Computed values

When Ir on Ga's site in alpha-Ga2O3 (R-3c) (with the pure elements as reservoirs) is calculated with DFT-HSE06 (remark: a hybrid suits this metal reservoir poorly; not checked against measurements), the formation energy with the Fermi level at midgap is 3.67 eV, the favoured charge state with the Fermi energy at the middle of the band gap is 1 e, the defect formation energy ΔH_D,q (q = +3, E_F = E_V) is -0.88 eV, the defect formation energy ΔH_D,q (q = +2, E_F = E_V) is -0.08 eV, the defect formation energy ΔH_D,q (q = +1, E_F = E_V) is 1.35 eV and the defect formation energy ΔH_D,q (q = 0, E_F = E_V) is 3.74 eV.

When substitutional Zr on the Mo site with an adjacent H adatom in freestanding single-layer 2H-MoTe2 is calculated with r²SCAN+rVV10 (remark: the same atoms are lower as another defect; such values missed their lab check), the (+/0) donor level above the valence band is -0.17 eV, the (+/0) donor level below the conduction band is 1.35 eV, the absolute (+1/0) transition level (vacuum level = 0) is -5.25 eV, the (0/-) acceptor level above the valence band is 0.43 eV, the (0/-) acceptor level below the conduction band is 0.74 eV and the absolute (0/-1) transition level (vacuum level = 0) is -4.64 eV.

When the reaction Ge-Ge + HF → Ge-F + H-Ge of one molecule with one Ge-Ge bond in a-GeSe (at one 2.5 Å bond picked as typical, with the attacked Ge bonded to 2 Se and 2 Ge, and the leaving Ge to 2 Se and 2 Ge at angles of 92°, 99° and 144° to the bond) is calculated with r²SCAN+rVV10 (remark: this method missed its lab check on reaction energies; a learned potential made the glass), the reaction Gibbs energy at 25 °C and 1 bar partial pressure of each gas is 0.79 eV, the reaction Gibbs energy at 400 °C and 1 bar partial pressure of each gas is 1.34 eV and the reaction Gibbs energy at 900 °C and 1 bar partial pressure of each gas is 2.04 eV.

We ran DFT-r2SCAN on an In atom (bonded to 5 O at 2.06 to 2.46 Å) in amorphous oxide with a metal composition of In:Ga:Zn = 3:2:1 (defect-free, quenched sample 8) (remark: such values missed their lab check, which had only other elements; a learned potential made the glass) and found that its ¹¹⁵In nuclear quadrupole coupling constant (C_Q) is -292 MHz and its quadrupolar asymmetry is 0.81.

We ran HSE06-D3//r²SCAN+rVV10 on the F2/AlN(10-10) adsorption system with a bare substrate (coverage 1.08 per nm², reacted: split into 2 × F (on Al), 1 F-F bond opened) (remark: not checked against measurements) and found that its energy of reactive adsorption from the gas phase, negative for exothermic adsorption is -6.88 eV.

When the reaction Si-CH3 + H2S → Si-SH + CH4 of one molecule with one Si-CH3 bond in porous organosilicate glass (SiCOH) with two methyl groups to three Si (modelled as Si27C18O45H54) (at one 1.84 Å bond picked as typical, with the attacked Si bonded to 3 O and 1 C, and the leaving C to 3 H and 1 Si at angles of 110°, 111° and 111° to the bond) is calculated with PBE0-D3(BJ) on r²SCAN+rVV10 geometries (remark: the same calculation in r2SCAN+rVV10 missed its lab check on reaction energies; the glass is a bond-switching model), the reaction energy (relative to the gas-phase molecule and pristine glass, by-product in the gas phase, negative if exothermic) is -0.64 eV.

We ran DFT-PBEsol on the P21/c monoclinic phase of Hf0.5Zr0.5O2 with Pr dopants at 18.8% of cation sites and charge-neutralizing O vacancies at 4.69% of sites (stress-free, one quasi-random Hf13Zr13Pr6O61 cell) (remark: not checked against measurements) and found that its average ion-clamped dielectric constant ε_∞ is 4.94.

We ran HSE06+D3(BJ)//r²SCAN+rVV10 on an adsorbed Rh cluster of 2 atoms on alpha-cristobalite SiO2 (101) having 4.9 NH2 sites per nm² (lowest form found, unreacted with the surface) (remark: the same calculation in r2SCAN+rVV10 missed its lab check; may include a change of the surface itself; an atom lies within the surface; the surface is metastable, as it has a lower form) and found that its island binding energy per atom with respect to well-separated adatoms (> 0 if bound) is 0.40 eV, its ΔE for detaching one adatom to infinite separation on the surface is 0.81 eV and its per-atom atomisation energy of the adsorbed cluster into gas-phase atoms, leaving the clean slab is 2.41 eV.

When gaseous Pt(OH)(acac) (name: (acetylacetonato)(hydroxo)platinum) is calculated with ωB97X-D3(BJ), the shortest center-to-ligand Pt-O distance is 1.918 angstrom, the longest center-to-ligand Pt–O distance is 2.018 angstrom, the minimum O-Pt-O angle is 92 deg and the widest angle at platinum between two Pt–O bonds is 163 deg.

We ran rev-vdW-DF2 on the band of the bend of CH bonded to two C and Ru (mixed with the C-C stretch of CH bonded to two C and Ru; the highest in wavenumber of 5 such; 3 modes per cell) at the reacting site after the step RuCp2 → C10H9Ru* + H* (RuCp2 dissociates at a C-H bond of a ring) on Ru(0001) surface with a (2×2) overlayer of O in hcp hollows at 0.25 ML coverage (1.0 nm² cell) (remark: such values missed their lab check in r2SCAN+rVV10; the product may have lower forms) and found that its intensity-weighted centroid of the harmonic frequencies is 1393 cm^-1.

We ran DFT-r2SCAN on an O atom (bonded to 1 In and 3 Zn; 2.98 Å from the defect) at interstitial H (charge -1; as H on metal; nearest metals Zn at 1.6 Å, Zn at 1.8 Å, Zn at 2.5 Å, In at 2.9 Å and Zn at 3.3 Å) in amorphous In-Zn mixed oxide with a molar In-to-Zn ratio of 1:2 (remark: not checked against measurements; a learned potential made the glass; usually not the lowest form at this charge; without the cell's charged background, about 0.2 eV higher per unit of positive charge; with the core hole its sign may differ) and found that its initial-state oxygen 1s core-electron binding energy minus its mean value in the film without defects is 0.15 eV and its initial-state oxygen 1s core-electron binding energy minus that of the same atom without the defect is 0.07 eV.

When an O atom (bonded to 1 Ga and 3 Zn; 3.78 Å from the defect) at an O vacancy holding one H (charge -1; as H on metal; the missing O was bonded to 1 Ga and 3 Zn; nearest metals Zn at 1.6 Å, Zn at 2.2 Å, Zn at 2.2 Å, Ga at 2.3 Å and Zn at 3.3 Å) in amorphous Ga-Zn mixed oxide with a molar Ga-to-Zn ratio of 1:5 is calculated with HSE06 on r²SCAN geometries (remark: such values missed their lab check; a learned potential made the glass; it may ionize in a larger cell; metals trap two of the electrons, and in HSE06 such forms are almost never as stable as charge +1), the C_Q(¹⁷O) is 2.01 MHz.

We ran ωB97M-V/SMD//B3LYP-D4 on In–O bond scission in In(OH)2(H2O)-OIn(OH)2(H2O), a molecular model of In2O3, via acidic hydrolysis with H3O⁺ in water (3 further explicit waters, etchant at 1 mol/L, hydrolysis) (remark: this method missed its lab check; the metal has fewer neighbors than in many solids, so may react far more easily than its film; the metal may hold too few waters; ωB97M-V's barriers on metals are below measured ones; forms with a further bridge, which can be much lower, were left out) and found that its gas-phase electronic component of the free-energy barrier at 25 °C is 74.8 kJ/mol, its implicit-solvent correction to the activation free energy at 25 °C is -22.6 kJ/mol, its ZPE contribution to ΔG‡ at 25 °C is -7.0 kJ/mol, its thermal enthalpy contribution to the Gibbs free energy of activation at 25 °C is 0.9 kJ/mol and its ΔG‡ − ΔH‡ at 25 °C (entropic term, −TΔS‡) is -2.4 kJ/mol.

We ran DFT-r2SCAN on the H-Al pair (H_i–Al_Si) in zirconium(IV) silicate (I41/amd) (charge 0, atom: Al with 4 O at 1.70 to 1.80 Å, part of the defect) and found that its QTAIM atomic charge of Al in the ground state is 2.46 e.

We ran DD-r²SCAN on Mo at the Sn position (MoSn) in tetragonal rutile tin(IV) oxide (net spin 1 μB at charge +1 and 2 μB at charge 0) and found that its (+/0) donor level above the valence band is 3.01 eV and its (+/0) donor level below the conduction band is 0.98 eV.

We ran DFT-r2SCAN on Zr on C's site in C (Fd-3m) (net spin 1 μB at charge +1 and 0 μB at charge 0) (remark: such values missed their lab check) and found that its reorganisation energy λ for q = +1, starting at the q = 0 equilibrium geometry is 0.20 eV, its mean number of phonons emitted (Huang–Rhys factor) on relaxing in charge state +1 from the charge 0 geometry is 5.6, its effective phonon energy at charge +1, +1/0 configuration coordinate is 36 meV, its reorganisation energy λ for q = 0, starting at the q = +1 equilibrium geometry is 0.28 eV, its mean number of phonons emitted (Huang–Rhys factor) on relaxing in charge state 0 from the charge +1 geometry is 6.9 and its effective phonon energy at charge 0, +1/0 configuration coordinate is 40 meV.

When Zr(NEtMe)4 adsorbed on 4H-SiC(0001), with one H on each top Si atom (coverage 0.64 per nm², intact) is calculated with r²SCAN+rVV10, the net Bader charge of the adsorbate is -0.02 e and the vacuum-level change caused by the adsorbate is -0.01 eV.

When the band of the antisymmetric deformation of CH3 bonded to three Rh (2 modes per cell) at the reacting site after the step InMe3 → InMe2* + Me* on bare Rh(111) (1.0 nm² cell) is calculated with DFT-PBEsol (remark: such values missed their lab check in r2SCAN+rVV10; the product may have lower forms), the intensity-weighted centroid of the harmonic frequencies is 1202 cm^-1.

When Ir on Al's site in α-Al2O3 (R-3c) (charge -3, spin 1/2, about C1 symmetry, nucleus: Ir with 3 O at 1.98 to 2.25 Å, part of the defect and with the most spin) is calculated with DD-PBE0 on HSE06 geometries (remark: this charge is never the stable one), the Voronoi atomic spin population ρ is 0.705 electrons.

We ran DFT-r2SCAN on InGaZnO4:Br (R3m, 2.78% substitution on the O site, [Br] = 1.4×10²¹ cm⁻³) (crystal with Ga and Zn in separate layers, periodic array of neutral dopants, site beside 1 Ga and 3 Zn, at the undoped r2SCAN lattice, site symmetry m, no spin-orbit coupling) (remark: not checked against measurements) and found that its electron–dopant coupling strength (RMS matrix element × cell volume, Δk = 0.73 Å⁻¹, 1.51 eV from the CB edge) is 24 eV Å³.

When an unsupported (011) nanosheet comprising 8 cationic layers of orthorhombic Pca21-ZrO2 (polar axis c, with 3 × (O replaced by 2 F) on each face per 38 Å² cell) is calculated with r²SCAN+rVV10 (remark: not checked against measurements), the cation-plane spacing d(1–2), numbered inwards from the face at the positive end of the polarisation is 1.596 angstrom.

When an adsorbed antimony cluster of 4 atoms on clean InP(110) (lowest heaped or upright form) is calculated with r²SCAN+rVV10, the r_min(Sb-Sb) within the cluster is 2.86 angstrom, the shortest distance to a surface P atom is 2.49 angstrom, the overall charge state of the cluster from Bader charge analysis is 0.17 e, the cluster net spin magnetic moment from Hirshfeld analysis is 0.0 μB and the adhesion energy relative to the free cluster frozen in its supported geometry (positive = bound) is 4.47 eV.

When a Zn atom (with a share of the trapped electrons; neighbours O at 1.95, 1.96 and 2.07 Å; nearest metal Zn at 2.45 Å; 1.98 Å from the defect) at an O vacancy holding one H (charge -1; as H on metal; the missing O was bonded to 1 Ga and 3 Zn; nearest metals Zn at 1.7 Å, Ga at 1.9 Å, Zn at 1.9 Å, Zn at 2.0 Å and Zn at 3.5 Å) in amorphous Ga-Zn oxide (Ga:Zn = 1:2) is calculated with HSE06 on r²SCAN geometries (remark: such values missed their lab check; a learned potential made the glass; it may ionize in a larger cell; metals trap two of the electrons, and in HSE06 such forms are almost never as stable as charge +1), the ⁶⁷Zn NMR quadrupolar coupling parameter C_Q is 18.6 MHz and the quadrupolar asymmetry is 0.43.

We ran LAK on r²SCAN geometries on an In atom (bonded to 5 O; 3.96 Å from the defect) at an O vacancy holding one H (charge +1; as H on metal; the missing O was bonded to 3 In and 1 Ga; nearest metals Ga at 1.9 Å, In at 2.1 Å, In at 2.3 Å, In at 2.7 Å and In at 3.6 Å) in amorphous In-Ga mixed oxide with a molar In-to-Ga ratio of 1:2 (remark: such values missed their lab check, which had only other elements; a learned potential made the glass) and found that its ¹¹⁵In nuclear quadrupole coupling constant (C_Q) is 204 MHz.